B2GP-PLYP-D3(BJ)//ωB97X-D3(BJ) gives the Rh(PF₃) + CO dissociation channel of the isolated Rh(CO)(PF₃) molecule (remark: not checked against measurements) an energy required to break the bond at T = 0 K of 1.59 eV. PBE0-D3(BJ)//ωB97X-D3(BJ) gives the CoCl + NH₂ dissociation channel of the isolated CoCl(NH₂) molecule (remark: not checked against measurements) an energy required to break the bond at T = 0 K of 3.38 eV. B2GP-PLYP-D3(BJ)//ωB97X-D3(BJ) predicts that the gas-phase dissociation SnBrI2 → SnI2 + Br (remark: not checked against measurements) has an energy required to break the bond at T = 0 K of 1.55 eV. CCSD(T)//ωB97X-D3(BJ) predicts that Cl atom loss from gaseous NiCl₂(NH₃) to form NiCl(NH₃) (remark: not checked against measurements) has an energy required to break the bond at T = 0 K of 3.21 eV. PBE0-D3(BJ)//ωB97X-D3(BJ) predicts that the gas-phase dissociation Ni(O2CH)2 → Ni(O2CH) + O2CH (remark: not checked against measurements; a ground state's spin is unsure) has an energy required to break the bond at T = 0 K of 4.09 eV. r²SCAN-D4//ωB97X-D3(BJ) gives F atom loss from gaseous TiH₂F to form TiH₂ (remark: not checked against measurements) an energy required to break the bond at T = 0 K of 6.38 eV. CCSD(T)//ωB97X-D3(BJ) predicts that the gas-phase dissociation IrOCl3 → IrOCl2 + Cl (remark: not checked against measurements; some of this molecule's thresholds have a large triples correction) has an energy required to break the bond at T = 0 K of 2.06 eV. CCSD(T)//ωB97X-D3(BJ) gives the gas-phase dissociation AlH2(nBu) → AlH2 + nBu (remark: not checked against measurements) an energy required to break the bond at T = 0 K of 3.33 eV.